Simulation summary

Formula, Symmetry, Functional, Result
shandite Rh3Sn2S2, R-3m, r2SCAN, elastic constant C11 182 GPa; elastic constant C12 87.7 GPa; elastic constant C13 76.1 GPa; elastic constant C33 220 GPa; elastic constant C44 59.1 GPa; elastic constant C14 -5.9 GPa
cubic MgVRuIr, "F-43m, No. 216", r2SCAN, elastic constant C11 398 GPa; elastic constant C12 141 GPa; elastic constant C44 113 GPa
Ti2FePtSb2, I-42d, r2SCAN, elastic constant C11 249 GPa; elastic constant C12 113 GPa; elastic constant C13 104 GPa; elastic constant C33 250 GPa; elastic constant C44 70.0 GPa; elastic constant C66 61.2 GPa
monoclinic Sn6Te5Se, "C2/m, No. 12", r2SCAN+rVV10, elastic constant C11 88.0 GPa; elastic constant C12 19.9 GPa; elastic constant C13 35.2 GPa; elastic constant C22 87.1 GPa; elastic constant C23 35.9 GPa; elastic constant C33 72.1 GPa